Simulation summary

Q: What does r2SCAN give for AuGe (#194)?
A: The incompressibility is 100 GPa.